Formula	System	Theory	Remark	Result
amorphous MoO3 slab with a surface OH density of 4.1 per nm², modeling the native oxide on molybdenum	reaction O-H* + Ru(EtCp)2 → O-Ru(EtCp)* + EtCpH (Ru(EtCp)2 = bis(ethylcyclopentadienyl)ruthenium) at a full inhibitor layer of bis(dimethylamino)dimethylsilane (bound by SiMe2(NMe2)2 + H* → SiC4H12N* + C2H7N; 2.0 per nm²), 1.46 nm² cell, gas at 10 Pa	transition-state theory on r²SCAN+rVV10	not checked against measurements; a higher saddle may lie on the way; a spectator ligand has slipped on or left its metal; a structure isn't fully relaxed; no saddle was found; one patch of a glass that a learned potential made; the products lie above the transition state; with estimated vibrations	log10 of the net turnover frequency in s⁻¹ at 150 °C, neglecting competing reactions -21.7; log10 of the net turnover frequency in s⁻¹ at 250 °C, neglecting competing reactions -17.7; log10 of the net turnover frequency in s⁻¹ at 350 °C, neglecting competing reactions -14.9
amorphous SiO2 with 4.1 OH per 100 Å² of surface	hydridodimethylaluminium adsorbed on a full inhibitor layer of (dimethylamino)trimethylsilane (bound by SiMe3(NMe2) + H* → SiC3H9* + C2H7N; 2.8 per nm²), 1.45 nm² cell	r²SCAN+rVV10	one patch of a glass that a learned potential made; the slab has a lower form	shortest distance from the molecule's Al to the surface's O 2.04 angstrom; z(Al, precursor) − z(top heavy atom, undisturbed layer) -2.0 angstrom; total Bader charge of the adsorbed molecule 0.08 e
bare W(110) surface	reaction Mo(NMe2)4 → C8H23MoN4* + H* (by C-H scission; Mo(NMe2)4 = tetrakis(dimethylamido)molybdenum) at a full inhibitor layer of aniline (bound by aniline → C6H6N* + ½ H2; 2.7 per nm²), 1.48 nm² cell, gas at 10 Pa	transition-state theory on optB88-vdW//r²SCAN+rVV10	not checked against measurements; assumes that the H is carried off; the inhibitors move aside, over an unknown barrier; with estimated vibrations	log10 of the net turnover frequency in s⁻¹ at 150 °C, neglecting competing reactions -6.7; log10 of the net turnover frequency in s⁻¹ at 250 °C, neglecting competing reactions -6.6; log10 of the net turnover frequency in s⁻¹ at 350 °C, neglecting competing reactions -6.5
amorphous HfO2 surface with 6.7 F atoms per nm²	reaction F* + MoO2Cl2 → MoO2FCl2* (bound by one of its O in the place of that F), 1.19 nm² cell	r²SCAN+rVV10	this method missed its lab check on barriers; a lower path may exist; one patch of a glass that a learned potential made; the slab has a lower form	transition-state level, with the zero of energy at the separated reactants -0.35 eV
bare Cu(111) surface	bis(2,4-dimethylpentadienyl)ruthenium adsorbed on a full inhibitor layer of aniline (bound by aniline → C6H6N* + ½ H2; 5.4 per nm²), less one molecule per cell,, 1.48 nm² cell, gas at 10 Pa	transition-state theory on rev-vdW-DF2//r²SCAN+rVV10	not checked against measurements; with estimated vibrations	base-10 logarithm of the equilibrium fractional coverage of the intact adsorbate at 250 °C, without reactions -10.9
CoSi2(111) terminating in a Si-Co-Si sandwich layer, without adsorbates	reaction [C6H5N]H* + Hf(NMe2)4 → [C6H5N]Hf(NMe2)3* + HNMe2 (Hf(NMe2)4 = tetrakis(dimethylamido)hafnium) at a full inhibitor layer of aniline (bound by aniline → C6H6N* + H*; 3.6 per nm²), 1.10 nm² cell, gas at 10 Pa	transition-state theory on optB88-vdW//r²SCAN+rVV10	not checked against measurements; from a constrained structure, not a true saddle; with estimated vibrations	log10[k(250 °C)/s⁻¹] for the adsorbed precursor state reacting -48.4
bare Co(0001) surface	reaction Ru(EtCp)2 → C14H17Ru* + H* (by C-H scission; Ru(EtCp)2 = bis(ethylcyclopentadienyl)ruthenium) at a full inhibitor layer of butylphosphonic acid (bound by BuPO3H2 → PC4H10O3* + ½ H2; 5.4 per nm²), less one molecule per cell,, 1.47 nm² cell	r²SCAN+rVV10	not checked against measurements	transition-state level, with the zero of energy at the separated reactants 1.56 eV; activation energy from the adsorbed state 2.17 eV; transition-state destabilization by the inhibitor (positive if raised), inhibited minus uninhibited surface at their respective best sites 2.17 eV; final-state energy with products adsorbed, relative to reactants at infinite separation 1.09 eV
bare TiN(100)	reaction [C6H6N]* + TiI4 → I* + [C6H6N]TiI3* at a full inhibitor layer of aniline (bound by aniline → C6H6N* + ½ H2; 4.5 per nm²), 1.78 nm² cell, gas at 10 Pa	transition-state theory on rev-vdW-DF2//r²SCAN+rVV10	not checked against measurements; a higher saddle may lie on the way; a product has no bond to the surface, and might desorb; from a constrained structure, not a true saddle; other bonds change too; with estimated vibrations	log kb (base 10, backward reaction, s⁻¹) at 400 °C -0.7
bare Pt(111) surface	MoO2Cl2 adsorbed on a full inhibitor layer of acetic acid (bound by AcOH → C2H3O2* + ½ H2; 7.2 per nm²), less one molecule per cell,, 1.67 nm² cell	optB88-vdW//r²SCAN+rVV10	not checked against measurements	molecular ΔE_ads (negative for binding) -0.81 eV
bare Ru(0001)	reaction Ru(tmm)(CO)3 → Ru(tmm)(CO)3* (between the inhibitors; Ru(tmm)(CO)3 = tricarbonyl(trimethylenemethane)ruthenium) at a full inhibitor layer of butyl(dimethylamino)dimethylsilane (bound by SiMe2(nBu)(NMe2) → SiC8H20N* + ½ H2; 1.9 per nm²), 1.57 nm² cell, gas at 10 Pa	transition-state theory on optB88-vdW//r²SCAN+rVV10	not checked against measurements; from a constrained structure, not a true saddle; the inhibitors move aside, over an unknown barrier; the top may be a constrained point on the way into the layer; with estimated vibrations	log10 of the net turnover frequency in s⁻¹ at 150 °C, neglecting competing reactions 1.3; log10 of the net turnover frequency in s⁻¹ at 250 °C, neglecting competing reactions 0.7; log10 of the net turnover frequency in s⁻¹ at 350 °C, neglecting competing reactions 0.1
amorphous Al2O3 with 7.2 OH per 100 Å² of surface	reaction [C7H5O2]* + MoCl5 → Cl* + [C7H5O2]MoCl4* at a full inhibitor layer of benzoic acid (bound by PhCOOH + OH* → C7H5O2* + H2O; 4.5 per nm²), 1.11 nm² cell	rev-vdW-DF2//r²SCAN+rVV10	not checked against measurements; from a constrained structure, not a true saddle; one patch of a glass that a learned potential made; the slab has a lower form	transition-state level, with the zero of energy at the separated reactants 3.53 eV; activation energy from the adsorbed state 4.01 eV
Si0.5Ge0.5(100)-2×1 surface with one hydrogen atom bonded to each end of every dimer	reaction Ge-H* + GeCl4 → Ge-Cl* + GeHCl3, 1.22 nm² cell, gas at 10 Pa	transition-state theory on rev-vdW-DF2//r²SCAN+rVV10	this method missed its lab check on sticking probabilities; a lower path may exist; one random arrangement of the alloy	log10 of the net turnover frequency in s⁻¹ at 150 °C, neglecting competing reactions -8.0; log10 of the net turnover frequency in s⁻¹ at 250 °C, neglecting competing reactions -6.4; log10 of the net turnover frequency in s⁻¹ at 350 °C, neglecting competing reactions -5.2; log10 of the net turnover frequency in s⁻¹ at 450 °C, neglecting competing reactions -4.4
bare cubic TaN(100), distorted	reaction HfCp2Cl2 → C10H9Cl2Hf* + H* (by C-H scission, with the H going to the surface's N; HfCp2Cl2 = dichlorobis(cyclopentadienyl)hafnium), 1.54 nm² cell, gas at 10 Pa	transition-state theory on r²SCAN+rVV10	this method missed its lab check on sticking probabilities; a structure isn't fully relaxed; its electronic state is in doubt; the ideal slab's distortion is peculiar to this cell; with estimated vibrations	log10 A (s⁻¹), reaction from the adsorbed state, 250 °C 12.6; log10[k(250 °C)/s⁻¹] for the adsorbed precursor state reacting 6.4
amorphous RuO2 film on Ru(0001) bearing 3.8 OH/nm² (model of the native oxide on Ru)	reaction [C4H9S]* + Ru(EtCp)2 → EtCp* + [C4H9S]Ru(EtCp) (Ru(EtCp)2 = bis(ethylcyclopentadienyl)ruthenium) at a full inhibitor layer of butanethiol (bound by BuSH + OH* → C4H9S* + H2O; 3.8 per nm²), less one molecule per cell,, 1.57 nm² cell, gas at 10 Pa	transition-state theory on rev-vdW-DF2//r²SCAN+rVV10	not checked against measurements; from a constrained structure, not a true saddle; its electronic state is in doubt; one patch of a glass that a learned potential made; the reference layer relaxed to a lower form; with estimated vibrations	activation energy for reaction out of the adsorbed state from the Arrhenius equation at 250 °C 2.86 eV; log10[k(250 °C)/s⁻¹] for the adsorbed precursor state reacting -14.0; log10 of the probability of reaction per gas-surface collision at 250 °C -29.8